First-principles data

| formula | case | functional | remark | work function of the adsorbate-covered surface [eV] |
|---|---|---|---|---|
| Ir(111), with a quarter layer of O in fcc hollows (2×2) | intact adsorbed trisilylamine, coverage 0.98 per nm² | r2SCAN on r2SCAN+rVV10 geometries | at best metastable, as a reacted form is lower | 4.90 |
| adsorbate-free Mo (110) facet | intact adsorbed SiH4, adsorbed at a surface density of 0.89 × 10¹⁴ per cm² | r2SCAN on r2SCAN+rVV10 geometries | partly dissociated, with a bond stretched by over 18%; at best metastable, as a reacted form is lower | 4.51 |
| Ru(0001), with a full layer of H in fcc hollows | reacted Cl2 (split into 2 × Cl (on Ru)), coverage 0.99 per nm² | r2SCAN on r2SCAN+rVV10 geometries | other products may be lower | 5.50 |
| bare, unpassivated (100) TiN | reacted XeF2 (split into Xe (on Ti) and 2 × F (on Ti)), adsorbed at a surface density of 0.86 × 10¹⁴ per cm² | r2SCAN on r2SCAN+rVV10 geometries | other products may be lower | 3.59 |
| bare Cu(111) | reacted MoOCl4 (split into Cl3MoO (on Cu) and Cl (on Cu)), coverage 1.14 per nm² | r2SCAN on r2SCAN+rVV10 geometries | other products may be lower | 5.62 |
| bare Rh(111) | reacted AlCl3 (split into AlCl2 (on Rh) and Cl (on Rh)), coverage 1.01 per nm² | r2SCAN on r2SCAN+rVV10 geometries | other products may be lower | 5.53 |
| bare RuAl(110) | intact adsorbed NO, coverage 1.00 per nm² | r2SCAN on r2SCAN+rVV10 geometries | at best metastable, as a reacted form is lower | 4.84 |
| adsorbate-free CoSi2(111) cut to expose an intact Si-Co-Si sandwich layer | intact adsorbed SiH2(NMe2)2, adsorbed at a surface density of 0.91 × 10¹⁴ per cm² | r2SCAN on r2SCAN+rVV10 geometries | partly dissociated, with a bond stretched by over 18% | 4.03 |
| clean C54-TiSi2(001) | intact adsorbed AsH3, adsorbed at a surface density of 0.64 × 10¹⁴ per cm² | r2SCAN on r2SCAN+rVV10 geometries | the thin slab distorts; the surface is metastable, as it has a lower form; at best metastable, as a reacted form is lower | 3.52 |
| bare Co(0001) | reacted Cl2 (split into 2 × Cl (on Co)), coverage 1.19 per nm² | r2SCAN on r2SCAN+rVV10 geometries | other products may be lower | 5.00 |
| clean NiSi(010) surface (indexed in Pnma with b as the shortest axis) | intact adsorbed AlEt3, adsorbed at a surface density of 0.89 × 10¹⁴ per cm² | r2SCAN on r2SCAN+rVV10 geometries | the thin slab distorts; the surface is metastable, as it has a lower form; at best metastable, as a reacted form is lower | 4.45 |
| bare NiAl(110) | adsorbed atomic Br, coverage 1.08 per nm² | r2SCAN on r2SCAN+rVV10 geometries | - | 4.72 |